formula & case & functional & remark & result \\
\hline
unsupported (101) nanosheet comprising 8 cationic layers of orthorhombic Pca21-Hf$_{0.5}$Zr$_{0.5}$O$_{2}$ & both faces modified, each with 3 × (2 F replacing one O) per 37 Å² cell, Hf and Zr occupying alternate planes, polar along c & r²SCAN on r²SCAN+rVV10 geometries & not checked against measurements; it may have no barrier to the lower form; only metastable & vacuum level difference between the polar faces (positive minus negative) -1.36 eV \\
free-standing wz-GaN(0001) (bulk space group P6_3mc, thickness of 6 cation layers) & 2×2 cell (35 Å²), adsorbed ion pairs at 2 per cell, F⁻ on the positive face, H⁺ on the negative face & PBEsol on r²SCAN+rVV10 geometries & not checked against measurements; unsure, as the film's gap is nearly or fully closed in r2SCAN+rVV10; sensitive to the arrangement of H & vacuum level difference between the polar faces (positive minus negative) -0.59 eV \\
unsupported (111) nanosheet comprising 5 cationic layers of orthorhombic Pca21-ZrO$_{2}$ & polar axis [001], F-substituted surfaces, 4 O per 46 Å² on each face exchanged for 2 F apiece & r²SCAN+rVV10 & not checked against measurements & vacuum level difference between the polar faces (positive minus negative) -0.38 eV; Δ(E$_{vac}$ − E$_{VBM}$) relative to the bare film (bulk VBM, mean of the two faces) 1.29 eV \\
free-standing wz-ZnO(0001) (bulk space group P6_3mc, thickness of 7 cation layers) & 2×2 cell, adsorbates: OH⁻ (positive face) and H⁺ (negative face), coverage 2 per 36 Å² on each face & LDA on r²SCAN+rVV10 geometries & not checked against measurements; sensitive to the arrangement of H & vacuum level difference between the polar faces (positive minus negative) -0.38 eV \\